First-principles data

[DFT-PBEsol] hexagonal TiCoGe [P6_3mc] (remark: without LO-TO splitting): highest zone-center phonon frequency = 285 cm⁻¹
[DFT-PBEsol] rhombohedral CaMgSc2Zn4 [R-3m] (remark: without LO-TO splitting): highest zone-center phonon frequency = 237 cm⁻¹
[PET-OMAD-S (machine-learned potential)] monoclinic Hg2Zn3Se3Te2 [Cm] (remark: without LO-TO splitting): highest zone-center phonon frequency = 209 cm⁻¹
[DFT-PBEsol] tetragonal Sr2MgIn2 [P4/mbm] (remark: without LO-TO splitting): highest zone-center phonon frequency = 171 cm⁻¹
[DFT-PBEsol] Sc3SeS2 [Immm] (remark: without LO-TO splitting): highest zone-center phonon frequency = 337 cm⁻¹
[MACE-MPA-0 (machine-learned potential)] rhombohedral Ir2PdNi [R-3m] (remark: without LO-TO splitting): highest zone-center phonon frequency = 236 cm⁻¹
[PET-MAD-S 1.6 (machine-learned potential)] orthorhombic TiSnS4 [Imma] (remark: without LO-TO splitting): highest zone-center phonon frequency = 364 cm⁻¹
[DFT-PBEsol] RbLiCd3O4 [Cm] (remark: without LO-TO splitting): highest zone-center phonon frequency = 502 cm⁻¹